DD-PBE0 predicts that a Cl atom occupying a S lattice site (site 2 of 3) in InPS3Se (P1) (1 of 18 replaced) has a theoretical widest gap near the Fermi level of 1.753 eV, a theoretical gap between filled and empty levels of 1.753 eV, a net spin moment of the cell of 1 μB and a largest spin moment on one atom of 0.243 μB.

DFT-HSE06 gives an Y atom occupying a Ba lattice site in BaO (P42/mnm) (1 of 16 replaced) a theoretical widest gap near the Fermi level of 2.651 eV and a theoretical gap between filled and empty levels of 0.000 eV. When undoped BaO (cubic, Fm-3m) is measured, the band gap is 3.8 eV (300 K).